Simulation summary

orthorhombic CrMg2SrN4 (Pmn2_1, no. 31), conduction electrons
functional: HSE06 + spin-orbit coupling
maximum PF/τ at 300 K: 19 ×10¹⁰ W/(m K² s)
maximum PF/τ at 600 K: 36 ×10¹⁰ W/(m K² s)
maximum PF/τ at 900 K: 43 ×10¹⁰ W/(m K² s)